DFT results

r2SCAN shifted to the HSE06 gap gives Bi4MnS7 (#12) a theoretical offset of the absorption onset above the band gap of 0.57 eV, a photon energy hν at the 10 per micron onset of direct absorption of 2.56 eV, a direct absorption coefficient at 589 nm of 0.34 per μm and an ideal PCE at 0.5 μm absorber thickness (direct transitions only) of 14.3 %.